With r2SCAN+rVV10, we obtain for Ba₂Pd₂I in P6₃/mmc a spin polarisation of the current, negative for the minority spin of 0.0 %, a root-mean-square Fermi velocity of 5.09 10⁵ m/s, a lowest plasma frequency of any direction of 1.23 eV, a resistivity times mean free path of 35.9 10⁻¹⁶ Ω m², a resistivity times mean free path, along the best axis of 25.7 10⁻¹⁶ Ω m² and a resistivity times mean free path, along the worst axis of 174.3 10⁻¹⁶ Ω m².

Calculations on SrNi₂Si₂ in I4/mmm with r2SCAN yield a spin polarisation of the current, negative for the minority spin of 0.0 %, a lowest plasma frequency of any direction of 4.91 eV, a highest plasma frequency of any direction of 5.55 eV, a resistivity times mean free path of 10.1 10⁻¹⁶ Ω m², a resistivity times mean free path, along the best axis of 8.9 10⁻¹⁶ Ω m² and a resistivity times mean free path, along the worst axis of 13.6 10⁻¹⁶ Ω m².

With r2SCAN+rVV10, we obtain for Lu₄GeC₂Sb in P-6m2 a spin polarisation of the current, negative for the minority spin of 0.0 %, a root-mean-square Fermi velocity of 9.19 10⁵ m/s, a lowest plasma frequency of any direction of 0.56 eV, a resistivity times mean free path of 20.1 10⁻¹⁶ Ω m², a resistivity times mean free path, along the best axis of 13.5 10⁻¹⁶ Ω m² and a highest plasma frequency of any direction of 5.92 eV.

With r2SCAN+rVV10, we obtain for Th3B2C3 in P2/m a spin polarisation of the current, negative for the minority spin of 0.0 %, a root-mean-square Fermi velocity of 5.12 10⁵ m/s, a lowest plasma frequency of any direction of 2.14 eV, a resistivity times mean free path of 21.3 10⁻¹⁶ Ω m², a resistivity times mean free path, along the best axis of 15.4 10⁻¹⁶ Ω m² and a resistivity times mean free path, along the worst axis of 51.6 10⁻¹⁶ Ω m².